Simulation summary

* Fe3MgSn2 in P6/mmm: r²SCAN (remark: doubtful) volume 18.0 Å3/atom
* Mg<sub>2</sub>Cd<sub>2</sub>STe<sub>3</sub> in Cm, at 1 GPa: HSEsol calculated bandgap energy 2.11 eV
* Mg<sub>2</sub>ZnAs<sub>2</sub> in P3m1, (0001)-plane biaxial strain: -2.25%: DFT-LDA strain energy 9.750 meV atom⁻¹, direction-averaged in-plane stress σ<sub>ip</sub> (positive for tension) -3.730 GPa
* SrCaLa<sub>2</sub>Pt<sub>8</sub> in C2/m: GGA-PBEsol longitudinal wave velocity of the polycrystalline aggregate 3.384 km/s, polycrystalline transverse sound velocity 1.440 km/s, θ<sub>D</sub>^el 172.4 K
* KNaTl<sub>2</sub>O<sub>2</sub> in Cm: HSE (remark: without LO-TO splitting) ω<sub>max</sub>(Γ) 358 1/cm
* VSi2I6 in C2/m: r²SCAN+rVV10 (remark: without LO-TO splitting) ω<sub>max</sub>(Γ) 255 1/cm
* Zr<sub>4</sub>Nb<sub>4</sub>AlGa<sub>3</sub> in Amm2: GGA-PBEsol enthalpy of formation -0.43 eV atom⁻¹
* InAu2Sb in R-3m, +0.8% uniaxial strain along [1-100]: PET-OMat-S (machine-learned potential) (remark: doubtful: it relaxed to a cell whose proportions differ from the given one's by over 8%) volume 23.8 Å3/atom
* TiAgZnAl in F-43m: AM05 density of states N(E) averaged over approximately E<sub>F</sub> ± 0.2 eV 0.821 states/eV per atom, average band velocity magnitude at E<sub>F</sub> 2.402 10⁵ m/s
* TiRhSn in P6<sub>3</sub>/mmc: PBEsol+SOC enthalpy of formation -0.64 eV atom⁻¹
* Al<sub>2</sub>B<sub>3</sub>N<sub>5</sub> in R3m: GGA-PBEsol (remark: without LO-TO splitting) ω<sub>max</sub>(Γ) 1205 1/cm
* Ta<sub>3</sub>NbMo<sub>2</sub> in P4/mmm: HISS+SOC density of states N(E) averaged over approximately E<sub>F</sub> ± 0.2 eV 0.746 states/eV per atom
* Li<sub>2</sub>TlPO<sub>4</sub> in I-42m, uniaxial strain ∥ [100]: -0.5%: PET-MAD-S 1.6 (machine-learned potential) strain energy 0.019 meV atom⁻¹, axial stress under uniaxial loading (tensile positive) -0.142 GPa
* Ag2YLiP2 in P-3m1: HSE calculated bandgap energy 0.49 eV
* Ga<sub>5</sub>PAs<sub>3</sub>Sb in R3m: HISS+SOC calculated bandgap energy 0.56 eV
* Ga5N2P2As in R3m: GGA-PBEsol wavenumber of the lowest-lying optical phonon at the Brillouin zone centre (negative if imaginary) 50.07 1/cm
* TaW<sub>2</sub>Mo<sub>5</sub> in I4/mmm: HSE enthalpy of formation -0.08 eV atom⁻¹
* NiPtCu<sub>8</sub> in P2/m: SevenNet-l3i5 (machine-learned potential) (remark: without LO-TO splitting) ω<sub>max</sub>(Γ) 267 1/cm
* Ti2MnIr2CuGa2 in P-4m2: GGA-PBEsol elastic stiffness constant C<sub>33</sub> 281.2 GPa, elastic stiffness constant C<sub>44</sub> 120.4 GPa, ν<sub>H</sub> 0.320, longitudinal wave velocity of the polycrystalline aggregate 5.417 km/s, polycrystalline transverse sound velocity 2.788 km/s, θ<sub>D</sub>^el 391.1 K
* ZrSHCl in R3m, uniaxial strain ∥ [1-100]: +2.4%: r²SCAN+D3(BJ) volume 17.2 Å3/atom
* TiTaAl in P6<sub>3</sub>/mmc: rev-vdW-DF2 (remark: doubtful: it includes the strain energy of another functional's geometry) enthalpy of formation -0.30 eV atom⁻¹
* VMo<sub>3</sub>N<sub>4</sub> in P-6m2, [0001], [1-100] shear strain component = +1.2%: SOGGA11 density of states N(E) averaged over approximately E<sub>F</sub> ± 0.2 eV 0.369 states/eV per atom
* MgCuAl in Imma: r²SCAN-L enthalpy of formation -0.20 eV atom⁻¹
* Rb<sub>2</sub>ZrF<sub>6</sub> in Fm-3m: HSE calculated direct band gap 9.191 eV
* Ba<sub>2</sub>Sr<sub>2</sub>P<sub>2</sub>O in I4/mmm: GAM elastic stiffness constant C<sub>13</sub> 21.37 GPa, elastic stiffness constant C<sub>33</sub> 80.63 GPa, elastic stiffness constant C<sub>44</sub> 22.28 GPa, ν<sub>H</sub> 0.234, longitudinal wave velocity of the polycrystalline aggregate 4.374 km/s, polycrystalline transverse sound velocity 2.579 km/s
* Ga3Al2N3P2 in R3m, on the lattice of Ga3Al2N3As2: r²SCAN density of states N(E) averaged over approximately E<sub>F</sub> ± 0.2 eV 0.067 states/eV per atom
* CaZrIr<sub>2</sub> in P4/mmm, (001)-plane biaxial strain: -4.5%: HSE strain energy 65.17 meV atom⁻¹, direction-averaged in-plane stress σ<sub>ip</sub> (positive for tension) -12.10 GPa
* AuAlSiSe<sub>4</sub> in I-4: GGA-PBEsol (remark: without LO-TO splitting) ω<sub>max</sub>(Γ) 416 1/cm
* NbZrAg in I4mm: DFT-LDA enthalpy of formation 0.03 eV atom⁻¹
* Na<sub>2</sub>InAlSe<sub>2</sub>S<sub>2</sub> in C2: TASK electron band mass 0.56 m₀
* Sc2C in Fd-3m: r²SCAN density ρ 3.178 g cm⁻³, ⟨d<sub>NN</sub>⟩ 2.293 Å, lattice parameter along the a axis 9.481 Å, average distance from the Sc site to its 3 nearest neighbors 2.293 Å
* CuYIn in P63/mmc: HSE volume 21.9 Å3/atom